First-principles data

Ta₂GaSi [P6₃/mmc]
functional: DFT-PBEsol
density of states within about 0.2 eV of the Fermi level: 0.526 states/eV per atom

Pt₄GeTe₅ [R-3m], (11-20) biaxial strain, ε = -1.2%
functional: PET-OMat-S (machine-learned potential)
volume: 22.3 Å³/atom

NaCrSe2 [P-3m1]
functional: DFT-PBEsol
largest spin moment on one atom: 2.955 μB
magnetocrystalline anisotropy (positive for an easy axis): 0.007 meV/atom
magnetocrystalline anisotropy per volume (positive for an easy axis): 0.054 MJ/m³
orbital moment of the most magnetic element: 0.004 μB
measured: NaCrSe2 (R-3m): ordered moment 2.3 μB (for Cr, neutron diffraction)

InScN2 [P3m1]
functional: SevenNet-l3i5 (machine-learned potential)
bulk modulus: 133 GPa

α-Bi₂SeO₅
functional: r2SCAN+rVV10
formation energy: -1.26 eV/atom
measured: formation enthalpy -959.49 kJ/mol, or -1.2431 eV/atom (298.15 K, determinations scatter widely, none recommended, calorimetry)

Ni3Te4 [R-3m], at 5 GPa
functional: optB88-vdW
calculated band gap: 0.00 eV

AuVF₆ [R-3], +2% axial strain in the [0001] direction
functional: GW (G0W0@PBEsol)
calculated smallest direct gap: 2.618 eV

C₁₀H₁₈ [P2₁/c], at 1.5 GPa
functional: DD-r2SCANH
calculated band gap: 9.58 eV

YNbIr2Sb2 [Pmn21]
functional: hybrid DFT (HSE06)
volume: 21.2 Å³/atom

Pb5SSe4 [C2/m]
functional: LAK
calculated band gap: 1.01 eV

Ti3Co2RuSi3 [Amm2]
functional: MACE-MPA-0 (machine-learned potential)
volume: 13.4 Å³/atom

MnPbSb₂O₈ [Cmmm]
functional: DFT (r2SCAN)
density: 6.969 g/cm³
mean distance to the nearest neighbour: 1.996 Å
lattice constant a: 6.625 Å
lattice constant b: 7.210 Å
lattice constant c: 6.321 Å
mean distance from the Pb site to its 6 nearest neighbours: 2.266 Å